Simulation summary

Compound & Space group & Functional & Result & observed \\
\hline
antimony trioxide (Sb$_{2}$O$_{3}$) & C2/c & r²SCAN+U+rVV10 & calculated density 4.92 g cm⁻³ & Sb2O3 (phase not stated): density = 5.5 g/cm³ \\
GaMnAs$_{2}$ & I$\bar{4}$2d & DFT (r2SCAN) & shear modulus of elasticity 11 GPa; E-modulus 32 GPa & - \\
manganese(II) bromide (MnBr$_{2}$) & R3m & r²SCAN+U+rVV10 & largest local moment 4.53 Bohr magnetons; magnetization 0.00 T; ferromagnetic stabilization energy relative to the lowest competing magnetic order -10.2 meV per magnetic atom & MnBr2 (trigonal, P-3m1): ordered moment = 5 μB (for Mn, 1.35 K) \\
Y2Cr3Sn5 & P4/mnc & DFT (r2SCAN) & magnetization M 0.00 Bohr magnetons per atom & - \\
W$_{2}$Ta$_{2}$TiB$_{4}$C$_{3}$(20$\bar{2}$1) & P$\bar{6}$m2 & DFT-PBEsol & surface energy γ 3.90 J/m2 & - \\
GaCo$_{2}$B & P$\bar{6}$m2 & DFT (r2SCAN) & ΔH$_{f}$ -0.06 eV/atom & - \\
In$_{3}$ScS$_{6}$ & C2/m & r²SCAN+rVV10 & theoretical lowest direct bandgap 1.85 eV & - \\
AlSi4C4N & P3m1 & DFT (r2SCAN) & bulk modulus B$_{0}$ 223 GPa & - \\
Pd$_{6}$Ni$_{2}$Te & C2/m & DFT (r2SCAN) & magnetization M 0.00 Bohr magnetons per atom & - \\
VHfAg$_{2}$O$_{5}$ & P4/nmm & r²SCAN+U & ΔH$_{f}$ -2.08 eV/atom & - \\
Sn$_{2}$InV$_{9}$(101) & P4$_{2}$/mmc & DFT (r2SCAN) & surface energy γ 2.04 J/m2 & - \\
MoS3 & C2 & r²SCAN+rVV10 & V/N 20.6 A^3/atom & - \\
Sc4N & R-3m & DFT (r2SCAN) & V/N 19.3 A^3/atom & - \\
MoLaN$_{3}$ & C2/c & the RPA on two polymorphs & RPA correction to ΔE relative to the starting polymorph 0.0 meV atom⁻¹; E$_{RPA}$ − E$_{RPA}$(start) 0.0 meV atom⁻¹; RPA lowering of the energy relative to the starting structure 0.0 meV atom⁻¹ & - \\
TiCoNi2Sb4 & P2/m & r²SCAN+rVV10 & V/N 18.1 A^3/atom & - \\
PrY2H6 & Immm & r²SCANh & first-stage gravimetric H$_{2}$ release capacity 0.62 % & - \\